Task: estimate the DFT-r2SCAN result for Rb$_2$AgAuTe$_2$ in P-6m2, hexagonal.
Answer: formation enthalpy -0.77 eV atom⁻¹

Q: What does rev-vdW-DF2 give for WHfMo2S8 in #187?
A: The formation enthalpy is -1.12 eV atom⁻¹.

Q: What does r²SCAN+D3(BJ)-ATM give for LaSO3Cl in P21/m?
A: The formation enthalpy is -2.41 eV atom⁻¹.

Task: estimate the PET-OMAD-S (machine-learned potential) result for MoV$_2$C$_2$ in R-3m, rhombohedral.
Answer: formation enthalpy -0.35 eV atom⁻¹

Q: What does vdW-DF-cx give for MnRuP$_4$ in P2/m, monoclinic (remark: doubtful: it includes the strain energy of another functional's geometry)?
A: The formation enthalpy is -0.56 eV atom⁻¹.

Task: estimate the RPA@PBEsol result for Co$_2$PtAl$_3$ in P4/mmm, tetragonal (remark: doubtful: it includes the strain energy of another functional's geometry).
Answer: formation enthalpy -0.64 eV atom⁻¹

Experimentally, NiP2 (C2/c) has a formation enthalpy of -40 kcal/mol (298 K).
Q: What does SCAN give for NiP2 in Pnnm (remark: doubtful: it includes the strain energy of another functional's geometry)?
A: The formation enthalpy is -0.45 eV atom⁻¹.

Task: estimate the MS1 result for ReGe in P2$_1$3, cubic.
Answer: formation enthalpy 0.11 eV atom⁻¹

Q: What does LAK give for CoNi$_2$Cd$_3$ in P4/mmm, tetragonal (remark: doubtful: it includes the strain energy of another functional's geometry)?
A: The formation enthalpy is 0.40 eV atom⁻¹.

Q: What does MACE-MPA-0 (machine-learned potential) give for SnSi$_6$C in P-42m, tetragonal?
A: The formation enthalpy is 0.24 eV atom⁻¹.

Q: What does DFT-r2SCAN give for MnMg$_3$Se$_4$ in P-42m, tetragonal?
A: The formation enthalpy is -1.33 eV atom⁻¹.

Task: estimate the DFT-r2SCAN result for TaMoIr$_2$ in Cmmm, orthorhombic.
Answer: formation enthalpy -0.48 eV atom⁻¹

Task: estimate the DFT-PBEsol result for Zn$_5$SSe$_4$ in I-4, tetragonal.
Answer: formation enthalpy -0.70 eV atom⁻¹

Task: estimate the DFT-PBEsol result for SrSnSSe in Pmm2, orthorhombic.
Answer: formation enthalpy -1.27 eV atom⁻¹

Q: What does DFT-HSE06 give for BaZn$_2$InSn in I-4m2, tetragonal?
A: The formation enthalpy is -0.40 eV atom⁻¹.

Task: estimate the DFT-r2SCAN result for MoCoRh$_5$Al in Pmmm, orthorhombic.
Answer: formation enthalpy -0.33 eV atom⁻¹

Q: What does MACE-MPA-0 (machine-learned potential) give for MoRh$_2$Al in I4/mmm, tetragonal?
A: The formation enthalpy is -0.43 eV atom⁻¹.

Task: estimate the DFT-HSE06 result for Sr$_2$CuSi in Amm2, orthorhombic (remark: doubtful: it includes the strain energy of another functional's geometry).
Answer: formation enthalpy -0.25 eV atom⁻¹

Q: What does DFT (LDA) give for Sn$_2$AlNbO$_6$ in Pmm2, orthorhombic (remark: doubtful: it includes the strain energy of another functional's geometry)?
A: The formation enthalpy is -2.58 eV atom⁻¹.

Task: estimate the r²SCAN+SOC result for MgTiAu$_2$ in P6$_3$/mmc, hexagonal.
Answer: formation enthalpy -0.46 eV atom⁻¹

Q: What does rev-vdW-DF2 give for Hf2GaSb3 in P-4m2?
A: The formation enthalpy is -0.47 eV atom⁻¹.

Task: estimate the DFT-PBEsol result for Sc$_3$RhZn$_2$ in P4/mmm, tetragonal.
Answer: formation enthalpy -0.58 eV atom⁻¹

Task: estimate the DFT (LDA) result for AgTaSe$_3$ in Cmcm, orthorhombic (remark: doubtful: it includes the strain energy of another functional's geometry).
Answer: formation enthalpy -0.51 eV atom⁻¹

Task: estimate the PET-OMat-S+D3(BJ) (machine-learned potential) result for In$_3$AlP$_3$Bi in Cm, monoclinic.
Answer: formation enthalpy -0.12 eV atom⁻¹